First-principles data

r²SCAN run on La2Yb2Te5 (space group Cmcm) finished: formation energy = -1.8 eV/atom
r²SCAN+rVV10 run on magnesium beryllium selenide (MgBeSe2) (space group No. 31) finished: formation energy = -1.2 eV/atom
r²SCAN run on Sr5O3 (space group R-3m) finished: formation energy = -2.1 eV/atom
r²SCAN+U run on copper iron scandium oxide (CuFeSc2O5) (space group No. 187) finished: formation energy = -2.7 eV/atom
r²SCAN run on MnFeSi5 (space group Imma) finished: formation energy = -0.2 eV/atom
r²SCAN run on tantalum boride (Ta5B3) (space group No. 63) finished: formation energy = -0.7 eV/atom
r²SCAN+rVV10 run on CuV2S4 (space group Fd-3m) finished: formation energy = -1.0 eV/atom
r²SCAN run on YTa2Co9 (space group R-3m), no spin finished: formation energy = 0.1 eV/atom
r²SCAN run on Ga3WN5 (space group Pc) finished: formation energy = -0.5 eV/atom
r²SCAN+rVV10 run on GeSeS (space group No. 24) finished: formation energy = -0.3 eV/atom
r²SCAN run on barium copper niobium sulfide (BaCuNbS4) (space group No. 82) finished: formation energy = -1.4 eV/atom
r²SCAN run on Zn4SiN4 (space group No. 157) finished: formation energy = -0.4 eV/atom
r²SCAN run on ReMnGe2 (space group P21) finished: formation energy = 0.0 eV/atom
r²SCAN+rVV10 run on vanadium sulfide (VS3) (space group No. 11) finished: formation energy = -0.8 eV/atom
r²SCAN run on iron tantalum nitride (FeTa3N6) (space group No. 8) finished: formation energy = -1.0 eV/atom
r²SCAN run on Mo4Si (space group R32) finished: formation energy = -0.2 eV/atom